When Bi3SbSe3Te3 (space group R3m, #160) is calculated with PET-MAD-S 1.6+D3(BJ) (machine-learned potential), the VRH shear modulus G is 17.88 GPa, the VRH-averaged elastic modulus E is 45.53 GPa, the C11 is 67.96 GPa, the C12 is 21.80 GPa, the C13 is 22.70 GPa and the C33 is 40.20 GPa.
We ran SevenNet-l3i5 (machine-learned potential) on Ba3HfTi2O9 (space group Pmm2) and found that its formation energy per atom is -3.18 eV atom⁻¹.
We ran DFT-r2SCAN on SbGa7PAs7 (space group Cm, #8) and found that its average volume per atom is 23.2 Å^3/atom.
When alpha-Cs3Sb2Cl9 (space group P321, #150) (biaxial ε∥ = -0.75%, (11-20) plane) is calculated with BLYP, the electron effective mass m* is 1.05 mₑ.
When Ba4Hf2ZrTiO12 (space group I4mm) (-1% uniaxial strain along [100]) is calculated with DFT-PBEsol (remark: doubtful), the directional harmonic mean hole mass ⟨1/mh*⟩⁻¹ is 1.241 mₑ.
When rutile WO2 (space group P42/mnm) is calculated with DFT-PBE, the density of states N(E) averaged over approximately EF ± 0.2 eV is 0.299 states/eV per atom.
When YSc4N5 (space group R-3m, #166) is calculated with SevenNet-0 (machine-learned potential), the C44 is 100.7 GPa, the Poisson's ratio from the Hill-averaged bulk and shear moduli is 0.274, the polycrystalline P-wave velocity is 8.388 km/s, the transverse sound velocity vt of the polycrystalline aggregate is 4.684 km/s and the θD from elastic constants is 674.7 K.
When Cd2Hg2Se3Te (space group Pm, #6) ([100], [001] shear strain component = +6.75%) is calculated with DFT-PBEsol, the calculated energy band gap is 0.00 eV.